Simulation summary

Compound; Symmetry; System; Theory; Remark; Result
LiScO2; I-42d; -; r²SCAN; -; formation enthalpy -3.05 eV/atom
AuBe5-type Cu₅Zr; -; -; SCAN+rVV10; -; formation enthalpy -0.16 eV/atom
CuMgO₂; Cmme; uniaxially strained by -3% along [010]; r²SCAN; without LO-TO splitting; highest optical phonon frequency at Γ 615 cm⁻¹
TlAgSe; Pnma; at the lattice parameters of AgTlTe; r²SCAN; -; calculated band-gap energy 0.00 eV
PbBaSr₂S₄; P2/m; -; GGA-PBEsol; -; cell volume per atom 27.7 A^3/atom
RuSr₂H₆; Fm-3m; -; r2SCAN+D3(BJ)-ATM; without LO-TO splitting; highest optical phonon frequency at Γ 1795 cm⁻¹
TlNi₂Fe₂; R-3m; -; SevenNet-0 (machine-learned potential); -; formation enthalpy 0.20 eV/atom
Zn₆Te₅S; Cm; -; r2SCAN+D3(BJ); -; "lattice parameter a 7.285 angstrom; lattice parameter b 12.62 angstrom; c-axis length 7.407 angstrom; mass density 5.488 g/cm^3; average distance from each atom to its closest neighbor 2.521 angstrom; angle between the a and c axes of the conventional cell 109.2 deg"
Ge₄Si; R3m; -; HSE; -; cell volume per atom 22.3 A^3/atom
PdTiGe; P6₃/mmc; -; PET-OMAD-S (machine-learned potential); -; formation enthalpy -0.70 eV/atom
Sn₂HfS₃Se₃; P3m1; -; rVV10; -; "elastic modulus C13 14.80 GPa; elastic modulus C33 35.98 GPa; elastic modulus C44 9.32 GPa; VRH Poisson's ratio 0.261"
PbHg4Se2Te3; R3m; -; AM05; -; cell volume per atom 34.7 A^3/atom
AgCu; P4/mmm; -; HISS+SOC; -; calculated band-gap energy 0.00 eV
PbCs₂S₂O₈; R-3m; -; GGA-PBEsol; -; elastic Debye temperature θ_D 191.4 K
TiSc₂Se₄; Cmmm; -; GGA-PBEsol; -; "longitudinal sound speed in the polycrystalline material 4.976 km s⁻¹; transverse elastic wave velocity in the polycrystal 2.919 km s⁻¹; elastic Debye temperature θ_D 348.5 K"
InAl2AsSb2; Cm; -; r²SCAN; -; "c-axis length 10.70 angstrom; mass density 4.646 g/cm^3; average distance from each atom to its closest neighbor 2.634 angstrom; average nearest-neighbor distance around As (CN = 4) 2.608 angstrom"